Computed values

Q: What does r2SCAN meta-GGA give for Mo5 Ti1 V6 in Cmmm (remark: the magnetic order is undecided)?
A: The magnetic moment is 0.13 μB per atom.

Task: estimate the HSE06 hybrid DFT result for SrPo in Fm-3m.
Answer: a-axis lattice thermal conductivity at room temperature (BTE, HSE06) 5.59 W/m·K, b-axis lattice thermal conductivity at room temperature (HSE06, phonon BTE) 5.59 W/m·K, κL,c (300 K, BTE, HSE06) 5.59 W/m·K, phonon MFP at 50% of cumulative κL at room temperature from the HSE06 Boltzmann transport equation 28.0 nm, average lattice thermal conductivity without isotope scattering at room temperature from the Boltzmann transport equation using HSE06 5.60 W/m·K and relative contribution of four-phonon processes to the scattering of heat-carrying modes at room temperature, from the Boltzmann transport equation with HSE06 14.9 %

Task: estimate the r2SCAN+rVV10 result for O3 Sm1 Tm1 in Pnma.
Answer: atomic volume 13.9 Å3/atom

Q: What does r2SCAN meta-GGA give for Hf3 Si4 Zr2 in P21/c?
A: The magnetic moment is 0.00 μB per atom.

Task: estimate the HSE06 hybrid DFT result for Cu2HgSiTeS3 in Cm.
Answer: atomic volume 21.6 Å3/atom

Task: estimate the isotropic Eliashberg theory in r2SCAN result for Hf3 O1 Zr1 in C2/m.
Answer: Tc obtained from the isotropic Eliashberg equations with the r²SCAN functional 0.0 K

Task: estimate the r2SCAN+rVV10 result for K2 Se4 W1(001) in Pnma.
Answer: surface energy σ 0.19 J m⁻²

Q: What does optB86b-vdW give for RbIrSi in P4/nmm?
A: The density ρ is 6.77 g cm⁻³, the energy above the convex hull of competing phases is 51 meV/atom and the total DOS at the Fermi energy is 0.15 per eV per atom.